Mo1 Nb2 O6 (space group No. 136), ε_[001] = -0.75%, uniaxial
functional: PBEsol
DOS near E_F (about ±0.4 eV): 0.392 states/eV per atom
total energy per atom referenced to zero strain: 0.680 meV/atom
uniaxial stress (+ tensile, − compressive): -2.345 GPa

Se1 Te1 W1, isolated sheet, in-plane ε_xx = ε_yy = +0.5%
functional: PBEsol
mean nearest-neighbour distance: 2.594 Å
geometric thickness (center to center of the outermost atoms): 3.475 Å
minimum first-shell coordination distance d_min of Te: 2.702 Å
longest Te bond length in the first coordination shell: 2.702 Å

ZrSiC2 (space group P63mc)
functional: MACE-MPA-0 (machine-learned potential)
atomic volume: 13 Å^3/atom

Ag1 Cu3 O2 (space group No. 64), ε_[100] = +1%, uniaxial
functional: PBEsol
total energy per atom referenced to zero strain: 0.112 meV/atom
uniaxial stress (+ tensile, − compressive): 0.295 GPa

Cd2 S1 Se1 (space group No. 156), under biaxial strain of +3% in the (112̄0) plane, other dimensions fixed
functional: PBE
remark: without LO-TO splitting
ω_max(Γ): 223 cm⁻¹

Al1 Ga1 In2 Sb4 (space group No. 160)
functional: PBEsol
isotropic shear modulus μ (Hill approximation): 23.48 GPa
Young's modulus (Voigt–Reuss–Hill average): 60.36 GPa
C11: 81.37 GPa
C12: 32.14 GPa
C13: 26.34 GPa
C33: 88.93 GPa

Cd1 Se1 Te1 Zn1 (space group No. 156), ε_[112̄0] = +1.6%, uniaxial
functional: PBE+D3
total energy per atom referenced to zero strain: 0.935 meV/atom
uniaxial stress (+ tensile, − compressive): 0.747 GPa

Br1 Cl1 P2 Zr2, isolated sheet
functional: optB88-vdW
remark: doubtful: the gap is so narrow that the bands may be crossed or inverted
calculated electronic band gap: 0.1 eV

Al1 As1 Cl1 Cu1 (space group No. 160), under biaxial strain of +2.4% in the (0001) plane, other dimensions fixed
functional: PBEsol+U
orientationally averaged effective hole mass (harmonic average): 0.283 m₀
total energy per atom referenced to zero strain: 9.688 meV/atom
average in-plane stress (tensile positive): 2.958 GPa

C4 Hf2 Nb1 V1 (space group No. 47)
functional: LDA
DOS near E_F (about ±0.2 eV): 0.401 states/eV per atom

Al1 In1 N2 (space group No. 156), ε_[0001] = +1.5%, uniaxial
functional: PBEsol
total energy per atom referenced to zero strain: 2.529 meV/atom
uniaxial stress (+ tensile, − compressive): 4.304 GPa

Al1 Bi1 O3 (space group No. 160)
functional: PBE
atomic volume: 12 Å^3/atom